{"formula": "ruthenium thermal ALD on the Ru(10-11) surface by alternating Ru(TMM)(CO)3 and HCOOH pulses", "case": "doses: 10 Pa for 2 s then 100 Pa for 10 s, with 5 s purges, tmm: trimethylenemethane", "xc": "a mean-field microkinetic model on rev-vdW-DF2 (worse than guessing on published processes)", "remark": "this model missed its lab check; the model has no sink for the precursor's carbon, so any that stays limits growth; self-limited growth, with solid C favoured", "net GPC (Ru, 300 °C) [atoms/nm²]": 3.7}